First-principles data

Formula  Symmetry  Method  Result
TlAs2O6  No. 162  r2SCAN+SOC  energy separation of the spin-split valence bands 0.00 meV; α (VB spin splitting) 0.00 eV Å; spin-splitting energy ΔE (CB) 0.00 meV; conduction band spin splitting parameter αc 0.00 eV Å
CaTlRbF4  No. 107  r2SCAN+SOC  energy separation of the spin-split valence bands 5 meV; spin-splitting energy ΔE (CB) 9 meV; conduction band spin splitting parameter αc 0.28 eV Å
ZrI2Cl  No. 38  r2SCAN+SOC  energy separation of the spin-split valence bands 0.00 meV; spin-splitting energy ΔE (CB) 0.00 meV
lithium calcium silicate  No. 121  r2SCAN+SOC  energy separation of the spin-split valence bands 0.00 meV; spin-splitting energy ΔE (CB) 0.00 meV